compound	symmetry	case	functional	DOS within ~0.4 eV of EF [states/eV per atom]
hexagonal tungsten monocarbide	P-6m2, No. 187	Se-for-C substitution (Se_C), 1 in 18	SG4	0.123